Simulation summary

Within r2SCAN, Sr<sub>2</sub>PbB<sub>3</sub>P<sub>3</sub>O<sub>15</sub> (C2, monoclinic) (+3% uniaxial strain along [100]) (remark: doubtful) is found to have an electron effective mass of 2.81 electron masses. AgAlSe<sub>2</sub>O<sub>8</sub> (C2/m, monoclinic) (at 2 GPa) was studied in PBEsol, where its electron effective mass equals 0.45 electron masses. CsIH6 (R-3m) was studied in PBEsol, where its electron effective mass equals 0.37 electron masses. ThSnTe3 (P21/m) was studied in PBEsol, where its electron effective mass equals 0.78 electron masses. Li<sub>5</sub>NI<sub>2</sub> (Immm, orthorhombic) (on the lattice of Li5NBr2) was studied in PBEsol, where its electron effective mass equals 0.38 electron masses. Within EV93, RbGaBr6 (P1) (remark: doubtful) is found to have an electron effective mass of 2.58 electron masses. BaTa<sub>2</sub>Sb<sub>2</sub>O<sub>11</sub> (Cm, monoclinic) (on the lattice of SrTa2Sb2O11) was studied in r2SCAN, where its electron effective mass equals 0.55 electron masses. SbGaO<sub>3</sub> (Cm, monoclinic) was studied in r2SCAN (remark: doubtful), where its electron effective mass equals 0.42 electron masses. α-KrF2 (I4/mmm) (at 2 GPa) was studied in vdW-DF2, where its electron effective mass equals 0.92 electron masses. Within vdW-DF3-opt1, C<sub>4</sub>Cl<sub>6</sub> (C2/m, monoclinic) (at 1.5 GPa) (remark: doubtful) is found to have an electron effective mass of 1.16 electron masses. Within PBEsol, BaSbO<sub>3</sub> (C2/m, monoclinic) (remark: doubtful) is found to have an electron effective mass of 0.27 electron masses. In4AlPAs4 (Cm) was studied in r2SCAN, where its electron effective mass equals 0.05 electron masses.